According to mBEEF, Hf2Ti2Ni4Si3Ge (space group Cm) (remark: doubtful: it includes the strain energy of another functional's geometry) has an enthalpy of formation of -0.79 eV per atom.
According to HSE06, the neutral As_Sn defect in SnAs (tin arsenide) (space group I4mm, #107) (cell size N_atoms = 32) has an electronic density of states near the Fermi level (within about 0.4 eV) of 0.239 states/eV per atom.
At the LDA level, a (10-10) slab of InNiF6 (space group R-3, #148) (t_film = 5.8 Å) shows a net magnetization of 0.25 Bohr magnetons per atom.
At the PBEsol level, WMo (space group Amm2, #38) shows an electronic density of states near the Fermi level (within about 0.4 eV) of 0.592 states/eV per atom.
At the mBEEF level, the Ag_Ta defect in CrB-type tantalum monoboride (1/14 substitution) (remark: doubtful: it includes the strain energy of another functional's geometry) shows an energy of substitution of 4.26 eV.
At the HSE06 level, a (100) slab of Au4InSi (space group P-1, #2) (t_film = 4.5 Å) (remark: doubtful) shows a WF of 4.54 eV.
According to MACE-MPA-0 (machine-learned potential), the Zr_Sc defect (site 3 of 3) in Sc3InAl3N7 (space group Cm, #8) (1/9 substitution) has an energy of substitution of 0.54 eV.
According to PBEsol+DMFT, the neutral V_Zr defect (site 1 of 2) in Cr2TiZr2N5 (space group R3m, #160) (cell size N_atoms = 40) (remark: not the ground state) has a largest long-lived d-shell local moment in the paramagnetic state of 2.328 μB and a max. instantaneous d moment of 2.706 μB.
According to BEEF-vdW, Sr2CaAg2 (space group P4/mbm, #127) has an electronic density of states near the Fermi level (within about 0.4 eV) of 0.675 states/eV per atom.
At the r2SCAN level, the Ta_Zr defect in HfZrIr4Zn2 (space group P4/mmm, #123) (1/4 substitution) (remark: doubtful) shows an electronic density of states near the Fermi level (within about 0.4 eV) of 0.377 states/eV per atom.
According to HSE06, a (111) slab of Sc2Ni6B (space group Fm-3m, #225) (t_film = 4.3 Å) (remark: doubtful: it includes the strain energy of another functional's geometry) has a surface formation energy of 1.79 J m-2.
At the optB88-vdW level, ZrIrCo4 (space group F-43m) shows an electronic density of states near the Fermi level (within about 0.4 eV) of 1.335 states/eV per atom, a spin polarization near E_F of -55.69 % and a largest on-site spin moment of 1.406 μB.
At the mBEEF level, a (010) slab of Mg5VO6 (space group C2/m, #12) (t_film = 13.4 Å) (remark: doubtful: it includes the strain energy of another functional's geometry) shows a surface formation energy of 2.35 J m-2.
According to PBEsol, a (11-20) slab of CsPbTlBr6 (space group P312, #149) (t_film = 7.5 Å) has an IP of 6.61 eV.
According to r2SCAN, ZrNiAuAl (space group P-6m2) has an electronic density of states near the Fermi level (within about 0.4 eV) of 0.424 states/eV per atom.
According to PBEsol, the Se_Sb defect (next to 4 Ga) in InGa4As2Sb3 (space group Cm, #8) (1/9 substitution) (remark: doubtful) has an energy of substitution of -0.19 eV.
According to vdW-DF-C09, a neutral Ba-on-La antisite in BaLa2Mn2O7 (space group I4/mmm) (24-atom cell, from the pure elements) (remark: doubtful: it includes the strain energy of another functional's geometry) has a ΔE_f of 1.60 eV.
At the HSE06 level, the neutral V_N defect (next to 2 Al and 2 In) in InAl4N5 (space group Imm2, #44) (50-atom simulation cell, with respect to the elemental phases) (remark: doubtful: it includes the strain energy of another functional's geometry) shows a ΔE_f of 3.24 eV.
At the r2SCAN+SOC level, Y3RhIn2Al3 (space group P-62m) shows an enthalpy of formation of -0.76 eV per atom.
At the PBEsol level, the Pb_In defect (site 2 of 4) in In7P5As2 (space group I-4m2, #119) (1/14 substitution) shows a theoretical occupied-unoccupied gap of 0.000 eV.
According to PBEsol, the neutral V_Ag defect (next to 2 Ag, 6 Ca and 1 Sr) in SrCaAg2 (space group Pmma, #51) (cell size N_atoms = 32) has an electronic density of states near the Fermi level (within about 0.4 eV) of 0.584 states/eV per atom.
According to PBEsol, the neutral V_Sr defect (site 1 of 2) in Sr4N2BrI (space group R-3m, #166) (cell size N_atoms = 32) has a total spin moment m_s of the cell of 2 μB and a largest on-site spin moment of 0.513 μB.
At the HSE06 level, InAlSbAs (space group P3m1) shows an enthalpy of formation of -0.34 eV per atom.
According to HSE06, the Zr_Gd defect in Gd4Sb3 (space group I-43d, #220) (1/16 substitution) has an electronic density of states near the Fermi level (within about 0.4 eV) of 0.343 states/eV per atom, a spin polarization near E_F of 47.64 %, a total spin moment m_s of the cell of 118 μB and a largest on-site spin moment of 7.489 μB.